Task: estimate the PBE0-D3(BJ)//ωB97X-D3(BJ) result for the gas-phase dissociation GeCl3(NHtBu) → GeCl2(NHtBu) + Cl (remark: not checked against measurements).
Answer: D_0 3.77 eV

Task: estimate the CCSD(T)//ωB97X-D3(BJ) result for the gas-phase dissociation AlCpH2 → AlH2 + Cp (remark: not checked against measurements).
Answer: D_0 3.42 eV

Q: What does CCSD(T)//ωB97X-D3(BJ) give for the gas-phase dissociation CNMe → CN + CH3 (parent molecule: methyl isocyanide) (remark: not checked against measurements)?
A: The D_0 is 4.16 eV.

Q: What does ωB97M-V//ωB97X-D3(BJ) give for the gas-phase dissociation Hf(MeCp)Me(OMe) → HfMe(OMe) + MeCp (remark: not checked against measurements)?
A: The D_0 is 4.36 eV.

Q: What does CCSD(T)//ωB97X-D3(BJ) give for the gas-phase dissociation Rh(OMe) → Rh + OCH3 (remark: not checked against measurements; a ground state's spin is unsure; an atom's spin-orbit lowering may be too small)?
A: The D_0 is 2.55 eV.

Task: estimate the B2GP-PLYP-D3(BJ)//ωB97X-D3(BJ) result for the gas-phase dissociation B(CH2Ph)Cl2 → BCl2 + CH2Ph (remark: not checked against measurements; spin-contaminated).
Answer: D_0 4.05 eV

Task: estimate the B2GP-PLYP-D3(BJ)//ωB97X-D3(BJ) result for the gas-phase dissociation Al(CH2SiMe3)Cl2 → AlCl2 + CH2SiMe3 (remark: not checked against measurements).
Answer: D_0 3.62 eV

Q: What does B2GP-PLYP-D3(BJ)//ωB97X-D3(BJ) give for the gas-phase dissociation BH3(AsH3) → BH2(AsH3) + H (remark: not checked against measurements)?
A: The D_0 is 3.99 eV.

Task: estimate the ωB97M-V//ωB97X-D3(BJ) result for the gas-phase dissociation Si(SiH3)F3 → Si(SiH3)F2 + F (remark: not checked against measurements).
Answer: D_0 6.83 eV

Task: estimate the ωB97M-V//ωB97X-D3(BJ) result for the gas-phase dissociation SiFBr3 → SiFBr2 + Br (remark: not checked against measurements).
Answer: D_0 3.92 eV

Task: estimate the r2SCAN-D4//ωB97X-D3(BJ) result for the gas-phase dissociation SiMeBr2 → SiBr2 + CH3 (remark: not checked against measurements).
Answer: D_0 2.12 eV

Task: estimate the CCSD(T)//ωB97X-D3(BJ) result for Se(SH)(g) dissociating to Se(g) and SH(g) (remark: not checked against measurements).
Answer: D_0 2.60 eV